Calculated properties

compound, system, method, remark, "integrated IR absorption intensity per cell, polarised along the surface normal [km/mol]"
"Si(100)-(2×1), with one H on each dimer atom", "band of the scissor of CH2 bonded to two C (mixed with the antisymmetric deformation of CH3 bonded to C; one mode per cell) at the reacting site after the step Si-H* + Si(nPr)Cl3 → Si-Si(nPr)Cl2* + HCl, 1.2 nm² cell", PBEsol, not checked against measurements; the product may have lower forms, 0.0
a-SiO2 surface at a coverage of 4.1 OH/nm², "band of the Hf-Cl stretch of Cl bonded to Hf (one mode per cell) at the reacting site before the step O-H* + (O)2HfCl2* → (O)3HfCl* + HCl (earlier: HfCl4 binds at O-H and loses Cl as HCl, then the grafted group loses Cl as HCl to another O-H), computational cell 1.5 nm² in area", r²SCAN+rVV10, "not checked against measurements; one small patch, and a learned potential made the glass; less sure, as it couples to atoms that were held", 46